Compound & Symmetry & Theory & Remark & Energy of mixing from K3TeF and K3TeH in the Pm-3m structure [meV/atom] \\
\hline
K9Te3HF2 & P-3m1 & PBE & doubtful: it includes the strain energy of another functional's geometry & -1.375 \\